First-principles data

According to r2SCAN, the (100) surface of Y3AsS2 (Immm) (3.9 Å film) has a mean nearest-neighbour distance of 2.634 Å, a vertical distance between the film's topmost and bottommost nuclei of 2.507 Å and a min. internuclear distance of 2.614 Å.
According to r2SCAN, a (110) slab of CrMo3 (P4/mmm, No. 123) (6.5 Å film) has a mean nearest-neighbour distance of 2.567 Å, a vertical distance between the film's topmost and bottommost nuclei of 4.322 Å and a min. internuclear distance of 2.481 Å.
According to r2SCAN, a (100) slab of Mo2Si6Ta (C2/m, No. 12) (11.8 Å film) has a mean nearest-neighbour distance of 2.514 Å, a vertical distance between the film's topmost and bottommost nuclei of 11.40 Å and a min. internuclear distance of 2.313 Å.
At the r2SCAN level, a (11-20) slab of C2GaGeV4 (P-6m2, No. 187) (4.4 Å film) shows a mean nearest-neighbour distance of 2.086 Å, a vertical distance between the film's topmost and bottommost nuclei of 2.950 Å and a min. internuclear distance of 1.919 Å.
At the PBEsol level, a (001) slab of FInO3Se (P-1, No. 2) (19.6 Å film) shows a mean nearest-neighbour distance of 1.854 Å, a vertical distance between the film's topmost and bottommost nuclei of 18.65 Å and a min. internuclear distance of 1.692 Å.
According to r2SCAN, the (010) surface of Ag2Pd3Sn (C2/m) (4.2 Å film) has a mean nearest-neighbour distance of 2.741 Å, a vertical distance between the film's topmost and bottommost nuclei of 2.375 Å and a min. internuclear distance of 2.714 Å.
According to r2SCAN, a (100) slab of Cu5Rh (Cmmm, No. 65) (3.7 Å film) has a mean nearest-neighbour distance of 2.467 Å, a vertical distance between the film's topmost and bottommost nuclei of 1.928 Å and a min. internuclear distance of 2.440 Å.
At the r2SCAN level, a (010) slab of Al2Ca3Si2 (Immm, No. 71) (6.7 Å film) shows a mean nearest-neighbour distance of 2.719 Å, a vertical distance between the film's topmost and bottommost nuclei of 5.230 Å and a min. internuclear distance of 2.433 Å.
At the HSE06+D3 level, a nanosheet of CaClO (C2/m, No. 12) (2 layers) shows a mean nearest-neighbour distance of 2.196 Å, a thickness excluding van der Waals radii of 14.53 Å and a mean interlayer d-spacing of 8.780 Å.
According to r2SCAN, a (010) slab of Ba2S3SeTi (Immm, No. 71) (12.2 Å film) has a mean nearest-neighbour distance of 2.642 Å, a vertical distance between the film's topmost and bottommost nuclei of 10.44 Å and a min. internuclear distance of 2.381 Å.
At the r2SCAN level, a (100) slab of N5Nb4 (I4/m, No. 87) (13.7 Å film) shows a mean nearest-neighbour distance of 2.059 Å, a vertical distance between the film's topmost and bottommost nuclei of 13.21 Å and a min. internuclear distance of 1.915 Å.
At the r2SCAN level, a (11-20) slab of AlNZr2 (R-3m, No. 166) (9.6 Å film) shows a mean nearest-neighbour distance of 2.372 Å, a vertical distance between the film's topmost and bottommost nuclei of 8.038 Å and a min. internuclear distance of 2.115 Å.
At the PBEsol level, the (110) surface of MnFe2PdNi2 (P4mm) (7.4 Å film) shows a mean nearest-neighbour distance of 2.442 Å, a vertical distance between the film's topmost and bottommost nuclei of 6.137 Å and a min. internuclear distance of 2.356 Å.
At the r2SCAN level, a (100) slab of La2Ni2Sn (P4/mbm, No. 127) (3.7 Å film) shows a mean nearest-neighbour distance of 2.510 Å, a vertical distance between the film's topmost and bottommost nuclei of 2.781 Å and a min. internuclear distance of 2.391 Å.
At the r2SCAN level, a (11-20) slab of zinc germanium dinitride (R3m, No. 160) (9.6 Å film) shows a mean nearest-neighbour distance of 1.847 Å, a vertical distance between the film's topmost and bottommost nuclei of 8.561 Å and a min. internuclear distance of 1.738 Å.
At the r2SCAN level, a (100) slab of Ag3La4Sn (I4/mmm, No. 139) (13.5 Å film) shows a mean nearest-neighbour distance of 3.217 Å, a vertical distance between the film's topmost and bottommost nuclei of 11.23 Å and a min. internuclear distance of 3.136 Å.
At the r2SCAN level, a (11-20) slab of La2MgNbO6 (R-3, No. 148) (11.4 Å film) shows a mean nearest-neighbour distance of 2.054 Å, a vertical distance between the film's topmost and bottommost nuclei of 10.79 Å and a min. internuclear distance of 1.891 Å.
At the PBEsol level, a (110) slab of Ge4NbW (C2/m, No. 12) (9.3 Å film) shows a mean nearest-neighbour distance of 2.642 Å, a vertical distance between the film's topmost and bottommost nuclei of 8.128 Å and a min. internuclear distance of 2.620 Å.
At the r2SCAN level, a (110) slab of tantalum(II) oxide (Pm-3m, No. 221) (6.9 Å film) shows a mean nearest-neighbour distance of 1.989 Å, a vertical distance between the film's topmost and bottommost nuclei of 5.598 Å and a min. internuclear distance of 1.943 Å.
According to r2SCAN, the (100) surface of Ir2PdSi2 (P4/mbm) (7.0 Å film) has a mean nearest-neighbour distance of 2.383 Å, a vertical distance between the film's topmost and bottommost nuclei of 5.578 Å and a min. internuclear distance of 2.353 Å.
According to PBEsol, the (110) surface of Ti3Co2Cu (P4/mmm) (8.3 Å film) has a mean nearest-neighbour distance of 2.445 Å, a vertical distance between the film's topmost and bottommost nuclei of 6.379 Å and a min. internuclear distance of 2.344 Å.
According to PBEsol, a (110) film of LaSc2Al3 (about 12 Å thick (on the ordered crystal's own axes), with Zn for the outermost Al) has a mean nearest-neighbour distance of 2.885 Å, a thickness excluding van der Waals radii of 10.01 Å and a minimum distance d_min from a substitution site to any atom in the rest of the slab of 2.765 Å.
According to HSE06, the (11-20) surface of CsYMnBr6 (P312) (14.0 Å film) has a mean nearest-neighbour distance of 2.768 Å, a vertical distance between the film's topmost and bottommost nuclei of 14.21 Å and a min. internuclear distance of 2.433 Å.
According to r2SCAN, a (100) slab of Fe4Ge2Hf (P4_2/mnm, No. 136) (3.5 Å film) has a mean nearest-neighbour distance of 2.342 Å, a vertical distance between the film's topmost and bottommost nuclei of 2.516 Å and a min. internuclear distance of 2.251 Å.